At the DFT-LDA level, polar o-HfO₂ with 6.25% of the cations replaced by Nd and 1.56% of the O sites left vacant as compensation (film orientation (001), biaxial strain 0%, one Hf₃₀Nd₂O₆₃ SQS, switching path: uniform, via tetragonal) (remark: the same calculation in r2SCAN+rVV10 missed its lab check; the tetragonal structure is distorted; real films switch at far lower fields) shows a forward-switching intrinsic E_c, from the steepest gradient of the energy–polarization path of 17.2 MV/cm and a backward-switching intrinsic E_c, from the steepest gradient of the energy–polarization path of 12.9 MV/cm.

At the B3LYP-D4/C-PCM level, the aqueous cleavage of the Sn-O bond of Sn(OH)3-OGa(OH)2(H2O) (a cluster model of an oxide of In, Ga, Zn or Sn, such as IGZO or ITO) by water (3 further explicit waters, in pure water, hydrolysis) (remark: this method missed its lab check; the metal has fewer neighbors than in many solids, so may react far more easily than its film; the metal may hold too few waters; ωB97M-V's barriers on metals are below measured ones; forms with a further bridge, which can be much lower, were left out) shows a free-energy increase ΔG at 25 °C between the two states identified by ωB97M-V as setting the barrier of 41.3 kJ mol⁻¹.

At the HSE06 hybrid DFT level, Al-site Zn near the a-Al₂O₃/a-In₃GaZn₂O₈ interface (2.3 Å deep in the a-Al₂O₃ layer measured from interface 2, bonded to 4 O) (remark: one site in one model; the glass itself may hold the carrier; this method missed its lab check) shows an ε(0/-1) − E_VBM, a-In₃GaZn₂O₈ of 0.63 eV, an E_c − E(0/-1), amorphous In₃GaZn₂O₈ of 1.63 eV, an ε(0/-1) − E_VBM, a-Al₂O₃ of 1.03 eV and an E_c − E(0/-1), amorphous Al₂O₃ of 4.40 eV.

At the r²SCAN+rVV10 level, the reaction Ni* + HCOOH(g) → Ni(HCOO)(g) + 0.5 H2(g) at the added Ni atom (originally bonded to 3 Ni) on Ni(111) with an adatom (1.30 nm² cell) (remark: not checked against measurements) shows an energy of the overall reaction per atom removed of 2.03 eV.

According to harmonic transition-state theory on optB88-vdW//rev-vdW-DF2, the surface step Mo(CH₂CHCH₂)₄* + H* → Mo(CH₂CHCH₂)₃* + CH₃CHCH₂* on an Mo(110) slab carrying 11.4 preadsorbed H atoms per nm² (surface cell area 1.75 nm²) (remark: the same calculation in rev-vdW-DF2 missed its lab check on clean surfaces' barriers; the barrier may be too high, as the path starts above the reactants' lowest state; an earlier saddle may be higher; may be too fast, as any rise to the separated fragments isn't counted) has a log10 of the forward rate coefficient in s⁻¹ per surface site at 200 °C, for unit coverages of the reactants of -9.8, a log10 of the forward rate coefficient in s⁻¹ per surface site at 300 °C, for unit coverages of the reactants of -5.7 and a log10 of the forward rate coefficient in s⁻¹ per surface site at 400 °C, for unit coverages of the reactants of -2.8.

At the HSE06 hybrid DFT level, a regular Si atom (as a self-trapping site) near the interface of SiO2 on Si3N4 (0.8 Å into the amorphous SiO2 from interface 2, at a site bonded to 1 N + 3 O, Fermi level at the VBM of amorphous Si3N4) (remark: one site in one model; not checked against measurements) shows a formation energy referenced to the neutral as-built site, charge state 0 of 0.00 eV and a formation energy referenced to the neutral as-built site, charge state -1 of 4.67 eV.

According to TASK, V_O with H and F added, near the amorphous HfO₂/amorphous InGaZnO₄ interface (within non-crystalline HfO₂, 0.0 Å from interface no. 1) (remark: one site in one model; shallow levels aren't counted) has a charge state stable throughout the band gap of amorphous InGaZnO₄ of 2 e.

According to r²SCAN+rVV10, the band of the O-H stretch of weakly hydrogen-bonded OH bonded to Si (one mode per cell) at the reacting site after the step Y-O-H* + HfCl4 → Y-O-HfCl3* + HCl (earlier: YCp3 binds at O-H and loses Cp as CpH, then H2O replaces the grafted group's Cp with OH, releasing CpH (twice)) on hydroxylated α-cristobalite SiO₂(101) (single silanols, 4.9 OH/nm²) (cell area 1.6 nm²) (remark: not checked against measurements; one OH had gained or lost an atom beforehand, which the equation doesn't show; the product may have lower forms) has an infrared band strength per cell for out-of-plane polarisation of 110 km/mol.

At the HSE06 hybrid DFT level, a titanium substitutional on zirconium paired with a fluorine substitutional on oxygen in monoclinic ZrO₂ (charge -1, spin 1, on the O site with 3 Zr at a mean 2.09 Å, about C1 symmetry, nucleus: Ti with 6 O at 2.14 to 2.29 Å and 1 F at 2.20 Å, part of the defect and with the most spin) (remark: not checked against measurements) shows a C_Q(⁴⁷Ti) of 19.6 MHz and an asymmetry parameter η of 0.77.

According to r²SCAN+rVV10//rev-vdW-DF2, SiH₂I₂* → SiHI₂* + H* over Ni-terminated δ-Ni₂Si(100) (axes b < a < c) in the presence of 5.7 I per nm² (surface cell area 1.05 nm²) (remark: the same calculation in rev-vdW-DF2 missed its lab check on clean surfaces' barriers; an adsorbed state may be short-lived) has an activation energy (E_a) relative to the adsorbed reactant state of 0.22 eV.

At the HSE06 ΔSCF level, an O atom (bonded to 3 Al at 1.76 to 2.04 Å; 2.1 Å from the defect's centre; 3.1 Å into the amorphous Al2O3 from the interface at the Ga face (0001) of Al0.25Ga0.75N) at an O vacancy (charge +2; 3.6 Å into the amorphous Al2O3 from the interface at the Ga face (0001) of Al0.25Ga0.75N) in a stack of Al2O3 on Al0.25Ga0.75N(0001) (remark: atoms' shifts narrowly missed their lab check; one small model of the interface; the glass has partly ordered; includes a wider rearrangement of the stack) shows an O 1s core-electron binding energy shift (ΔCEBE), zeroed at the interior average of the amorphous Al₂O₃ film without the defect of 0.45 eV.

According to TASK on r²SCAN geometries, Si-substituted R3m InGaZnO₄ (Zn-site fraction 4%, dopant density 4.9×10²⁰ cm⁻³) (gallium and zinc occupying different crystal layers, neutral dopant superlattice, r2SCAN cell parameters of the undoped host, site symmetry m (C_s), SOC excluded) (remark: the same calculation in HSE06 missed its lab check) has a Fermi level position above the VBM of 3.650 eV, an energy upshift ΔE of the fundamental absorption edge of 0.988 eV, a conduction-electron optical mass m_opt of 0.424 m0 and an unscreened Drude plasma energy of 1.79 eV.

At the transition-state theory on r²SCAN+rVV10 level, the reaction Si-N + H2S → Si-SH + H-N of one molecule with one Si-N bond in amorphous Si₄₀O₄₀N₁₈C₁₀H₁₄ cell representing SiOCN with 11 at.% H (one representative 1.74 Å bond, attacked Si coordinated by 2 O and 2 N, leaving N by 3 Si at 107° and 124° to that bond) (remark: not checked against measurements; the glass is a bond-switching model; may be several orders of magnitude too high; rough, as the saddle's unstable mode wasn't resolved; no tunnelling or back reaction) shows a log10 of the rate constant in s⁻¹ from the pre-reaction complex at 25 °C of -35.9 and a log10(r/s⁻¹) for the per-bond rate r at 25 °C and an equilibrium gas pressure of 1 bar of -35.9.

At the transition-state theory with Eckart tunneling on CCSD(T)//ωB97X-D3(BJ) level, the protonolysis reaction AlH(CH₃)₂(g) + CH₃CH₂OH(g) → AlH(CH₃CH₂O)(CH₃)(g) + CH₄(g) (remark: the same calculation in ωB97M-V missed its lab check on rates; overstated, as the saddle lies below the reactants) shows a log10 k at 100 °C (high-pressure limit, k in cm³ molecule⁻¹ s⁻¹) of -12.6, a log10 k at 200 °C (high-pressure limit, k in cm³ molecule⁻¹ s⁻¹) of -13.1, a log10 k at 300 °C (high-pressure limit, k in cm³ molecule⁻¹ s⁻¹) of -13.4 and a log10 k at 400 °C (high-pressure limit, k in cm³ molecule⁻¹ s⁻¹) of -13.5.

According to LAK ΔSCF on r²SCAN geometries, an In atom (neighbours O at 2.00, 2.06, 2.07 and 2.14 Å; nearest metal Zn at 3.34 Å; 2.29 Å from the defect) at an O vacancy (charge +2; the missing O was bonded to 1 In, 1 Ga and 1 Zn; nearest metals Zn at 1.8 Å, In at 2.3 Å, Ga at 2.5 Å, Ga at 3.5 Å and In at 4.0 Å) in InGaZnO₄ (amorphous, low density, 5.24 g/cm³) (remark: not checked against measurements; a learned potential made the glass; includes a lasting rearrangement of the glass; without the cell's charged background, about 0.2 eV higher per unit of positive charge) has an In 3d XPS binding energy shift vs. the mean over In atoms in the defect-free film of 0.35 eV.

According to LAK on r²SCAN geometries, an In atom (bonded to 5 O; 3.89 Å from the defect) at an O vacancy (charge 0; the missing O was bonded to 3 In; nearest metals In at 1.7 Å, In at 1.8 Å, In at 2.1 Å, In at 3.5 Å and In at 3.8 Å) in a-In-Zn-O (cation ratio In:Zn = 5:1) (remark: such values missed their lab check, which had only other elements; a learned potential made the glass; it may ionize in a larger cell) has a nuclear quadrupole interaction constant C_Q(¹¹⁵In) of 157 MHz.

According to r²SCAN+rVV10//rev-vdW-DF2, the reaction BHF* → BF* + H* on Ir(100) (remark: the same calculation in rev-vdW-DF2 missed its lab check; the saddle is mainly another motion than the bond's breaking) has an activation energy (E_a) relative to the adsorbed reactant state of 0.00 eV.

At the r2SCAN meta-GGA level, a Ga atom (with a share of the trapped electrons; neighbours O at 1.85 and 1.88 Å; H at 1.60 Å; nearest metal In at 2.57 Å; 1.27 Å from the defect) at an O vacancy with one H 2.4 Å away (charge -1; as H on metal; the missing O was bonded to 1 In and 2 Ga; the metals nearest to the vacant site are Ga at 1.3 Å, In at 1.9 Å, Ga at 2.2 Å, Ga at 3.6 Å and In at 3.6 Å) in a-In-Ga-O (cation ratio In:Ga = 1:1) (remark: such values missed their lab check; a learned potential made the glass; metals trap two of the electrons, and in HSE06 such forms are almost never as stable as charge +1; the sign means little, as η is near 1) shows a nuclear quadrupole coupling constant C_Q of ⁷¹Ga of -15.0 MHz and an electric field gradient asymmetry parameter of 0.96.

At the HSE06 hybrid DFT level, a Ge atom (bonded to 3 Si at 2.41 to 2.43 Å; 2.1 Å from the defect's centre; 1.9 Å into the Si0.5Ge0.5 from the interface) at a Si vacancy (charge -2; 0.7 Å into the Si0.5Ge0.5 from the interface) in a stack of commensurately grown Si₀.₅Ge₀.₅ on the (001) surface of silicon (remark: one small model of the interface) shows an IAO atomic charge of germanium in the electronic ground state of -0.30 e.

At the rev-vdW-DF2 level, the reaction SiCl2* → SiCl* + Cl* on Co/Si-terminated CoSi(100) precovered with 10.2 O per nm² (1.17 nm² cell) (remark: this method missed its lab check on clean surfaces' barriers; the saddle has no imaginary mode on a rigid slab; the surface itself rearranges; counts from the reactant's rearranged layer; may include a further rebuilding of the surface; any barrier to entering the layer is left out) shows an E_TS − E(gas-phase reactant) of -2.31 eV.

At the RPBE//rev-vdW-DF2 level, decomposition of adsorbed CHCHCCHCHCHC to adsorbed CCHCHCHC and adsorbed C₂H₂ on the Pt(111) surface shows an activation energy (E_a) relative to the adsorbed reactant state of 1.25 eV.

According to r2SCAN meta-GGA, an ordered alloy with Pt on 1 of 16 Cu sites in Cu (Fm-3m, #225) (neutral Im-3m Cu₁₅Pt cell, [110] uniaxial tensile loading, all other stresses relaxed to zero) has a lateral strain in the [001] direction at 10% elongation of -9.9 %.

According to r²SCAN+rVV10//rev-vdW-DF2, the reaction Al(CH3O)I2* → Al(CH3O)I* + I* on Al-terminated D023-ZrAl3(110) (remark: this method puts whole depositions too far uphill) has a reaction energy for separately adsorbed reactants and products of 0.02 eV.

According to r²SCAN + one-dimensional multiphonon theory with HSE06 coupling, an oxygen substitutional on antimony in GaSb-I (net spin moment: 0 μB for charge +1, 1 μB for charge 0) (remark: one charge is never the lowest (negative U); such values missed their lab check badly, and real capture can be far faster) has a direct MPE electron capture cross section at 300 K (initial charge +1) of 5.1e-13 cm² and a hole trapping cross-section at 300 K, direct multiphonon mechanism, trap charge 0 before capture of 4e-15 cm².

According to HSE06 hybrid DFT, Be on Si's site next to Cl on C's site in 4H-SiC (P63mc) (4H polytype, charge 0, spin 1/2, on the hexagonal site of C and the quasi-cubic site of Si, about C1 symmetry, nucleus: Cl with 3 Si at 2.21 to 2.50 Å and 1 Be at 2.23 Å, part of the defect, 2.5 Å from the atom with the most spin) (remark: the isotropic part lacks core polarization; in a test radical the isotropic part was over 25% off the all-electron value) has a ³⁵Cl isotropic hyperfine coupling constant of 50.3 MHz and a b(³⁵Cl) (with A∥ = a + 2b) of 2.13 MHz.

According to r²SCAN+rVV10, the etch step CHF3(g) → CHF2 (on 1 As) + F (on 1 In) (CHF3 breaking its C-F bond) on (110) face of InAs with no preadsorbed species (1.57 nm² surface cell) (remark: not checked against measurements) has an adsorption energy ΔE_ads of the unreacted species (more negative = more strongly bound) of -0.32 eV and a reaction energy from separated reactants to product of -0.47 eV.

At the HSE06 on r²SCAN geometries level, InGaZnO4 (R3m) with Mn on 11.1% of the Zn sites (1.4×10²¹ cm⁻³) (crystal with Ga and Zn in separate layers, periodic array of neutral dopants, at the undoped r2SCAN lattice, no spin-orbit coupling) (remark: not checked against measurements; the valence band edge is ill-defined) shows a majority-spin VB edge shift (doped − undoped), lowest split level of -0.197 eV, a spectral weight w of the lowest-lying sublevel of the majority-spin valence-band edge of 50 %, an energy of the second-lowest majority-spin VBM-derived level relative to the undoped VBM of 1.073 eV and a share of the valence-band-edge spectral weight in its second-lowest split component (majority spin) of 34 %.

At the r²SCAN+rVV10//rev-vdW-DF2 level, cyclopentadienyl adsorbates on rhodium (100) (surface cell area 1.82 nm²) (remark: not checked against measurements; a forced packing, past saturation) shows a ΔE_f per adsorbate at 3.9 nm^-2 vs. CH₄(g) and H₂(g), mean of 4.64 eV.

At the ωB97M-V with measured sublimation enthalpies and rev-vdW-DF2's formation energy of the solid level, the reaction 2 Ti(C6H6)2(g) + 1/2 Si2Cl6(g) → TiSi(s) + TiCl3(g) + 2 C6H6(g) + 6 C2H2(g) (remark: this method missed its lab check) shows a reaction enthalpy ΔH at T = 298 K of 9.77 eV.

According to r2SCAN meta-GGA, Na-doped wurtzite Zn₀.₆₇Mg₀.₃₃O with 8.33% cation substitution and compensating O vacancies on 4.17% of O sites (no applied stress, one SQS realization with cell contents Zn₂₈Mg₁₆Na₄O₄₆, uniformly poled (one domain)) (remark: not checked against measurements) has a C11 of 167 GPa, a C12 of 96 GPa, a C13 of 84 GPa, a C33 of 153 GPa and a C44 of 37 GPa.

At the DFT (PBEsol) level, randomly placed Mo atoms on Ta sites in Ta (Im-3m, #229) (6.0 defects per 100 lattice sites) shows a shortest Mo–Mo distance of 2.78 Å, a d_min(Mo–Ta) of 2.74 Å and a shortest Ta–Ta distance of 2.77 Å.

At the G0W0@ωB97X-D3(BJ)//ωB97X-D3(BJ) level, gaseous FeCp(CO) (name: carbonyl(cyclopentadienyl)iron) (remark: not checked against measurements) shows a vertical ionization energy from occupied level 19 (counted from the HOMO, degenerate levels as one) of 15.5 eV, a vertical ionization energy from occupied level 20 (counted from the HOMO, degenerate levels as one) of 17.5 eV, a vertical ionization energy from occupied level 21 (counted from the HOMO, degenerate levels as one) of 17.9 eV, a vertical ionization energy from occupied level 22 (counted from the HOMO, degenerate levels as one) of 18.7 eV, a vertical ionization energy from occupied level 23 (counted from the HOMO, degenerate levels as one) of 22.4 eV and a vertical ionization energy from occupied level 24 (counted from the HOMO, degenerate levels as one) of 26.8 eV.